DFT results

## potassium lithium sulfide KLiS (P-6m2, no. 187)
DFT-PBE results
ρ: 1.85 g/cm³
decomposition energy ΔEd (compound minus competing phases): 67 meV per atom
cohesive energy Ec: 3.02 eV atom⁻¹

## gadolinium palladium silicide GdPdSi (P-6m2, no. 187)
DFT-r2SCAN results
formation energy from the elements: -0.95 eV atom⁻¹

## CuRb2SbSe4 (P21/m, no. 11)
DFT-r2SCAN results
formation energy from the elements: -0.71 eV atom⁻¹

## half-Heusler PdSbTi
DFT-PBE results
formation energy from the elements: -0.48 eV atom⁻¹

## Ag2BaSe4Si (I-42m, no. 121)
r2SCAN+rVV10 results
net spin moment: 0.00 Bohr magnetons per atom

## KVWCl6 (P3)
r2SCAN+U results
volume per atom: 29.9 Å³ per atom

## lithium hydrogen sulfate (P1, no. 1)
G₀W₀@r2SCAN results
calculated Eg,dir − Eg (G0W0, no excitonic effects): 0.15 eV

## BrCa2Cl5Cs2 (P4/m, no. 83)
r2SCAN+rVV10 results
volume per atom: 31.7 Å³ per atom

## sodium lithium beryllium fluoride Na3LiBe2F8 (P-3m1, no. 164)
G₀W₀@r2SCAN results
lowest direct QP gap from one-shot GW starting from r2SCAN: 12.66 eV
direct QP gap minus fundamental QP gap (G_0W_0 from r2SCAN): 0.05 eV

## rubidium lead oxide RbPb2O4 (P2/m, no. 10)
DFT-r2SCAN results
net spin moment: 0.00 Bohr magnetons per atom

## CsFeO2 (I-42d)
r2SCAN linear response, Monte Carlo results
antiferromagnetic ordering temperature T_N from linear-response exchange parameters: 1071 K

## boron oxide (P32, no. 145)
DFT-r2SCAN results
net spin moment: 0.00 Bohr magnetons per atom